According to HSE06, the C-C pair (C_{B}–C_{B}) in boron nitride (F-43m, #216) (charge -1, spin 1/2, about C1 symmetry, nucleus: C with 1 C at 1.45 Å and 3 N at 1.47 to 1.49 Å, part of the defect, 1.45 Å from the atom with the most spin) (remark: this charge is never the stable one) has a smallest-magnitude principal value of the ¹³C hyperfine tensor of -15.1 MHz, an intermediate-magnitude principal value of the ¹³C hyperfine tensor of -19.5 MHz, a largest-magnitude principal value of the ¹³C hyperfine tensor of -26.2 MHz and a core polarisation term of the ¹³C isotropic HFCC of 1.30 MHz.

According to r²SCAN+rVV10, an N atom (bonded to C and Mo; one of 2 alike) of intact adsorbed Mo(NtBu)2(NMe2)2 on amorphous SiO2 bearing 4.1 fluorine atoms per square nanometer (coverage 0.69 per nm²) (remark: one small patch, and a learned potential made the glass; the surface is metastable, as it has a lower form) has a bond length d(N-C) of 1.44 Å, a bond length d(N-Mo) of 1.74 Å and a height z (z = 0 at the top heavy atom of the adsorbate-free surface) of 1.4 Å.

At the HSE06 level, the H-La pair (H_{i}–La_{Hf}) in polar orthorhombic hafnia (Pca21, #29) (charge +1, spin 1/2, about C1 symmetry, nucleus: O with 3 Hf at 2.03 to 2.15 Å, 4.54 Å from the atom with the most spin) (remark: a lower, rearranged state exists; the electron may be partly the host's own) shows an isotropic hyperfine parameter a for ¹⁷O of -3.14 MHz, a uniaxial hyperfine constant b of the oxygen-17 nucleus (A∥ = a + 2b) of -3.67 MHz, a CQ(¹⁷O) of 1.55 MHz, an asymmetry of the EFG tensor of 0.68, an atomic spin population (Voronoi partitioning) of 0.020 electrons and a local s-channel spin population (PAW-sphere projection) of 0.001 electrons.

At the B2GP-PLYP-D3(BJ)//ωB97X-D3(BJ) level, gaseous MnO2Cl (name: chlorodioxomanganese) (remark: not checked against measurements; a ground state's spin is unsure; spin-contaminated; this method's vertical and adiabatic electronic energies are in an impossible order, so at least one is poor) shows a vertical electron affinity EA_v of 3.33 eV.

According to HISS, F_O in amorphous In-Ga-Zn-O (In:Ga:Zn = 5:1:6) (at an O site originally bonded to Zn at 1.94 Å, Zn at 1.97 Å, Zn at 2.03 Å, In at 2.10 Å) (remark: a learned potential made the glass; not checked against measurements; one site in one model) has a Fermi level, counted upwards from the conduction band minimum, at which the ion takes two electrons and parts into a neutral O vacancy and a distant ion (charge +1) of 0.73 eV.

According to rev-vdW-DF2, the reaction AlCl2F* → AlClF* + Cl* on Al-terminated Ni2Al3(10-11) (remark: this method puts whole depositions too far uphill) has a reaction energy at infinite separation of the adsorbed species of 0.13 eV.

At the r²SCAN on HSE06 geometries level, Al-site Pt in wurtzite aluminum nitride (charge -2, spin 1/2, about C1 symmetry, nucleus: N with 3 Al at 1.81 to 1.85 Å and 1 Pt at 2.17 Å, 2.17 Å from the atom with the most spin) (remark: in a test radical the isotropic part was over 25% off the all-electron value) shows a ¹⁴N isotropic hyperfine coupling constant of 15.9 MHz and a ¹⁴N dipolar HFCC A_dip (A∥ = A_iso + 2A_dip) of 5.70 MHz.

According to r²SCAN+rVV10 on rev-vdW-DF2 geometries, an ordered monolayer of the sulfonic acid C12H26O3S (R-SO3H → RSO3* + H*, R = dodecyl, H* on a surface anion) on bare β-Ga2O3(010) (1.46 molecules per nm², 1 per cell) (remark: this kind of calculation missed its lab check; such changes were mostly too negative) has a work function shift ΔΦ on coating (vacuum-level step, excluding band bending) of -0.64 eV.

At the HSE06 level, the vacancy-N pair (V_{Y}–N_{O}) in cubic yttria (Ia-3, #206) (charge -1, spin 1/2, on the Y site with 6 O at a mean 2.28 Å, about C1 symmetry, nucleus: O with 1 N at 1.38 Å and 2 Y at 2.37 to 2.44 Å, 1.38 Å from the atom with the most spin) (remark: this charge is never the stable one) shows a ¹⁷O principal hyperfine coupling constant (smallest in magnitude) of 11.4 MHz, a ¹⁷O A-tensor eigenvalue of intermediate magnitude of 14.4 MHz, a ¹⁷O A-tensor eigenvalue of largest magnitude of -98.3 MHz and a core contribution to the ¹⁷O Fermi contact term of 29.7 MHz.

According to PBEsol (partly with r²SCAN force constants) + T-matrix and Boltzmann transport, C-site Ti in 3C-silicon carbide (F-43m, #216) (charge +1, 1 unpaired electron, Ti relaxed off the site, like an interstitial beside a vacancy, no free-carrier scattering, 1e20 defects/cm³) (remark: the same calculation in r2SCAN missed its lab check on dopants that give free carriers; leaves out scattering by the defect's spin or reorientation; from a small supercell, whose images affect the defect strongly; sensitive to a small gap between the defect's levels) has a mean inverse phonon lifetime at 2 THz from the defect mass difference alone of 0.13 ns⁻¹, a mean inverse phonon lifetime at 3 THz from the defect mass difference alone of 0.82 ns⁻¹, a mean inverse phonon lifetime at 4 THz from the defect mass difference alone of 3.4 ns⁻¹, a mean inverse phonon lifetime at 6 THz from the defect mass difference alone of 42 ns⁻¹, a mean inverse phonon lifetime at 8 THz from the defect mass difference alone of 84 ns⁻¹ and a mean inverse phonon lifetime at 12 THz from the defect mass difference alone of 38 ns⁻¹.

According to optB88-vdW//rev-vdW-DF2, the reaction CH3OH* → CH3O* + H* on Rh(111) precovered with 3.0 PF3 per nm² (1.01 nm² cell) (remark: the same calculation in rev-vdW-DF2 missed its lab check on clean surfaces' barriers; any barrier to entering the layer is left out) has an Ea,app (from the gas-phase reactant) of 0.08 eV.

At the PBEsol on r²SCAN+rVV10 geometries level, a freestanding (110)-oriented rutile TiO2 (P42/mnm) film 6 cation layers thick (2×1 cell, bare, doped with 1 La for Ti and 1 F for O per 38 Å² cell, dopants in the outermost cation layer) (remark: the same calculation in r2SCAN+rVV10 missed its lab check) shows a ΔE_seg referenced to the film's central layers (negative if exothermic) of -1.491 eV per La.